DFT results

We ran BEEF-vdW on MgTaRu2 (Fm-3m) and found that its density of states within about 0.2 eV of the Fermi level is 0.771 states/eV per atom and its mean Fermi velocity is 3.965 10⁵ m/s.
When tetragonal GaCu2CaGe (I4mm) is calculated with LDA, the density of states within about 0.2 eV of the Fermi level is 0.394 states/eV per atom.
We ran HSE06 on monoclinic Ga3InNAs3 (Pm) (biaxial ε∥ = +3%, (010) plane) and found that its density of states within about 0.2 eV of the Fermi level is 0.028 states/eV per atom, its energy relative to the unstrained cell is 20.66 meV/atom and its mean in-plane stress, positive in tension is 5.099 GPa.
We ran HSE06 on B3GaAs4 (P3m1) (on the lattice of B3GaP4) and found that its density of states within about 0.2 eV of the Fermi level is 0.073 states/eV per atom.
When trigonal MoZr2C2N (P-3m1) is calculated with MS2, the density of states within about 0.2 eV of the Fermi level is 0.327 states/eV per atom.
We ran SCAN on hexagonal In3Au3Pd2 (P-62m) and found that its density of states within about 0.2 eV of the Fermi level is 0.233 states/eV per atom.
When tetragonal Al2TiMo (P4/mmm) is calculated with HISS, the density of states within about 0.2 eV of the Fermi level is 0.447 states/eV per atom and the mean Fermi velocity is 4.842 10⁵ m/s.
We ran PBEsol on trigonal PtRh2Mo3 (P3m1) and found that its density of states within about 0.2 eV of the Fermi level is 1.043 states/eV per atom, its Drude plasma energy (mean over directions) is 5.951 eV, its Drude plasma energy (in the basal plane) is 6.840 eV, its Drude plasma energy (along c) is 3.557 eV, its resistivity times mean free path, ρλ (mean over directions) is 6.280 10⁻¹⁶ Ω m² and its resistivity times mean free path, ρλ (in the basal plane) is 4.859 10⁻¹⁶ Ω m².
When Fr2ZnF5 (P4/mmm) is calculated with r2SCAN (remark: doubtful: the average over energy may be far from the value at the Fermi level itself, and can even change the other way), the density of states within about 0.2 eV of the Fermi level is 0.880 states/eV per atom.
When hexagonal AuNbB (P-62m) (keeping the NbNiB lattice) is calculated with PBEsol, the density of states within about 0.2 eV of the Fermi level is 0.480 states/eV per atom.
When MnIr (Pmma) is calculated with r2SCAN (remark: not the ground state; doubtful), the density of states within about 0.2 eV of the Fermi level is 0.807 states/eV per atom and the mean Fermi velocity is 4.002 10⁵ m/s.
We ran optB86b-vdW on hexagonal InCu5 (P-6m2) and found that its density of states within about 0.2 eV of the Fermi level is 0.277 states/eV per atom.
We ran WC on rhombohedral LaLuC2 (R-3m) (keeping the LuLaO2 lattice) and found that its density of states within about 0.2 eV of the Fermi level is 1.216 states/eV per atom.
When monoclinic AlGaZn2 (C2/m) (at 16 gigapascals) is calculated with r2SCAN, the density of states within about 0.2 eV of the Fermi level is 0.262 states/eV per atom and the mean Fermi velocity is 14.47 10⁵ m/s.
We ran OFR2 on K2TiRuC6 (Fm-3m) and found that its density of states within about 0.2 eV of the Fermi level is 0.474 states/eV per atom.
We ran TPSS on tetragonal Hf4ScN4 (I4/m) and found that its density of states within about 0.2 eV of the Fermi level is 0.341 states/eV per atom.
When rhombohedral Al3AuMg2 (R-3m) is calculated with vdW-DF-cx, the density of states within about 0.2 eV of the Fermi level is 0.400 states/eV per atom.
When tetragonal AlTi2W (P42/mmc) (keeping the WMo2Al lattice) is calculated with r2SCAN+SOC, the density of states within about 0.2 eV of the Fermi level is 1.219 states/eV per atom.
When hexagonal Al3AgY3Ge2 (P-62m) is calculated with optB88-vdW, the density of states within about 0.2 eV of the Fermi level is 0.462 states/eV per atom.
We ran HSE06 on YZr2N3 (I4/mmm) (+0.5% biaxial strain in the (001) plane) and found that its density of states within about 0.2 eV of the Fermi level is 0.201 states/eV per atom, its energy relative to the unstrained cell is 1.037 meV/atom and its mean in-plane stress, positive in tension is 2.567 GPa.
We ran r2SCAN on tetragonal GaPtBa (P4/nmm) and found that its density of states within about 0.2 eV of the Fermi level is 0.657 states/eV per atom, its Drude plasma energy (mean over directions) is 3.664 eV, its Drude plasma energy (in the basal plane) is 4.079 eV, its Drude plasma energy (along c) is 2.644 eV, its resistivity times mean free path, ρλ (mean over directions) is 19.15 10⁻¹⁶ Ω m² and its resistivity times mean free path, ρλ (in the basal plane) is 16.40 10⁻¹⁶ Ω m².
We ran MS-PBEl on cubic Zr3MgAs (Pm-3m) and found that its density of states within about 0.2 eV of the Fermi level is 0.725 states/eV per atom.
When tetragonal Pb4ZnSe2Te3 (I-4m2) (keeping the ZnHg4Se2Te3 lattice) is calculated with LDA, the density of states within about 0.2 eV of the Fermi level is 0.174 states/eV per atom.
When tetragonal ZnZr2ScN (P4/mmm) is calculated with LDA, the density of states within about 0.2 eV of the Fermi level is 0.453 states/eV per atom, the shear modulus (Hill average) is 92.28 GPa, the Young's modulus (Hill average) is 229.5 GPa, the elastic constant C11 is 325.0 GPa, the elastic constant C12 is 81.35 GPa and the elastic constant C13 is 65.17 GPa.